At the r2SCAN+SOC level, V3CuAg (space group Cmcm) shows a DOS near E_F (about ±0.4 eV) of 0.775 states/eV per atom and a mixing enthalpy with respect to I4/mmm V3Ag2 and I4/mmm V3Cu2 of 53.28 meV per atom. According to DFT-r2SCAN, zinc blende AlP has an average high-frequency dielectric constant of 7.324, an isotropically averaged refractive index n(λ → ∞) of 2.706 and an optical anisotropy Δn (n_e − n_o) of 0.000. Measurements on it find an electronic permittivity of 7.5 (300 K) and a refractive index of 3 (zincblende, at 500 nm). At the DFT-r2SCAN level, Li2Na2SeTe (space group P4mm) shows a mass per unit volume of 3.047 g/cm3, a mean distance to the closest neighbouring atom of 2.690 Å, an a-axis length of 4.431 Å, a c lattice constant of 7.395 Å and an average first-shell bond length around the Li site of 3.382 Å. According to DFT-HSE06, K2HgSnSe4 (space group I-42m) (+3% (001) biaxial strain) has a theoretical direct band gap of 2.467 eV, an elastic strain energy of 6.686 meV per atom and an avg. in-plane stress (+ = tension) of 1.126 GPa. According to DFT-r2SCAN, WSi2C3 (space group Imm2) has a DOS near E_F (about ±0.2 eV) of 0.374 states/eV per atom. At the DFT-HSE06 level, BaRuN (space group P42/mmc) (remark: doubtful: it includes the strain energy of another functional's geometry) shows a formation energy from the elements of -0.19 eV atom⁻¹. At the DFT (LDA) level, GeSi7 (space group P-4m2) (+1.5% biaxial strain in the (001) plane) shows a theoretical E_g of 0.15 eV. According to r2SCAN+D3(BJ), In2Sb2S3Te3 (space group R-3m) (remark: doubtful) has a DOS near E_F (about ±0.2 eV) of 0.221 states/eV per atom. At the DFT-PBEsol level, Li5NCl2 (space group R-3m) shows a lowest zone-centre optic mode frequency (negative when imaginary) of 104.8 cm^-1, an average lattice thermal conductivity at 300 K of 2.441 W/m·K, a κ_lat ⊥ c at 300 K of 2.764 W/m·K, a c-axis lattice thermal conductivity at 300 K of 1.796 W/m·K and a mean κ_lat of the monoisotopic crystal at T = 300 K of 2.466 W/m·K. According to DFT-PBEsol, Hg2MgSTe2 (space group Cm) has a compression modulus of 44 GPa. At the DFT-PBEsol level, K4InI5 (space group I4/m) shows an elastic modulus C33 of 32.82 GPa, an elastic modulus C44 of 3.08 GPa, a highest Gamma-point phonon wavenumber of the calculated cell of 109.9 cm^-1, a Poisson's ratio (Voigt–Reuss–Hill average) of 0.302, a polycrystalline longitudinal sound velocity of 2.451 km s⁻¹ and a transverse acoustic velocity v_T in polycrystalline form of 1.306 km s⁻¹. At the PET-OMat-S (machine-learned potential) level, MgHfZn6 (space group P4/mmm) shows an average volume per atom of 16.5 Å³/atom. At the DFT-PBEsol level, BaSn2O3 (space group C2/c) shows a static relative permittivity of 18.4. According to DFT-r2SCAN, Mg2Au4Se5S3 (space group P1) has a formation energy from the elements of -0.47 eV atom⁻¹. According to MACE-MPA-0 (machine-learned potential), Ca2CuZn3 (space group R-3m) has an elastic modulus C44 of 25.59 GPa, a Poisson's ratio (Voigt–Reuss–Hill average) of 0.292, a polycrystalline longitudinal sound velocity of 4.200 km s⁻¹, a transverse acoustic velocity v_T in polycrystalline form of 2.277 km s⁻¹ and a θ_D from the mean sound velocity of 280.1 K. At the rVV10 level, NdHI2 (space group P6_3/mmc) (at the lattice parameters of LaHI2) (remark: doubtful: the run may have ended in a false, metastable or unconverged electronic or spin state) shows a largest single-site spin moment (m_max) of 2.980 μB.